DFT results

Crystal  Space group  System  Functional  Elastic strain energy [meV per atom]  Uniaxial tensile stress (negative in compression) [GPa]
cubic TiO₂  Fd-3m  -0.8% uniaxial strain along [001]  DFT (PBE)  0.196  -0.271